DFT results

Calculations on NbW2Se4S2 (space group R3m, No. 160) with r2SCAN+rVV10 yield a bulk resistivity times mean free path along the axis where the product is largest of 664 ×10⁻¹⁶ Ω m². With r²SCAN, we obtain for Hf3Ni2Ru (space group P4/mmm, No. 123) a bulk resistivity times mean free path along the axis where the product is largest of 14.5 ×10⁻¹⁶ Ω m². Calculations on La3SbTe2 (space group C2/c) with r2SCAN+rVV10 yield a bulk resistivity times mean free path along the axis where the product is largest of 21.2 ×10⁻¹⁶ Ω m². With r²SCAN, we obtain for La2MnAu3Ge4 (space group P-4m2, No. 115) a bulk resistivity times mean free path along the axis where the product is largest of 63.7 ×10⁻¹⁶ Ω m² and a transport spin polarization P_t of 55 %. Calculations on Ca2Zn2Si3 (space group Cmcm) with r²SCAN yield a bulk resistivity times mean free path along the axis where the product is largest of 83.0 ×10⁻¹⁶ Ω m². With r²SCAN, we obtain for AgTeSe2 (space group I4/mmm, No. 139) a bulk resistivity times mean free path along the axis where the product is largest of 10.7 ×10⁻¹⁶ Ω m². With r²SCAN, we obtain for Zr4InGaC2 (space group P-6m2, No. 187) a bulk resistivity times mean free path along the axis where the product is largest of 98.4 ×10⁻¹⁶ Ω m². With r²SCAN, we obtain for Ru2RhGa3 (space group Cmmm) a bulk resistivity times mean free path along the axis where the product is largest of 11.9 ×10⁻¹⁶ Ω m². Calculations on RhTi2S4 (space group C2/m, No. 12) with r²SCAN yield a bulk resistivity times mean free path along the axis where the product is largest of 25.0 ×10⁻¹⁶ Ω m². Calculations on SrZn2AlGe (space group Imm2, No. 44) with r²SCAN yield a bulk resistivity times mean free path along the axis where the product is largest of 55.4 ×10⁻¹⁶ Ω m². With r²SCAN, we obtain for HoPd2Si2 (space group I4/mmm, No. 139) a bulk resistivity times mean free path along the axis where the product is largest of 14.5 ×10⁻¹⁶ Ω m². With r²SCAN, we obtain for Y2MgPd4Ge3 (space group P-4m2, No. 115) a bulk resistivity times mean free path along the axis where the product is largest of 26.3 ×10⁻¹⁶ Ω m². With r²SCAN, we obtain for CaAgGa (space group C2/m, No. 12) a bulk resistivity times mean free path along the axis where the product is largest of 29.3 ×10⁻¹⁶ Ω m². Calculations on Pt8Sn (space group I4/mmm, No. 139) with r²SCAN yield a bulk resistivity times mean free path along the axis where the product is largest of 7.95 ×10⁻¹⁶ Ω m². With r²SCAN, we obtain for Ti2CuGa (space group P4/mmm, No. 123) a bulk resistivity times mean free path along the axis where the product is largest of 17.6 ×10⁻¹⁶ Ω m² and a transport spin polarization P_t of 1 %. With r²SCAN, we obtain for Y4Rh9Si5 (space group R-3m, No. 166) a bulk resistivity times mean free path along the axis where the product is largest of 32.3 ×10⁻¹⁶ Ω m².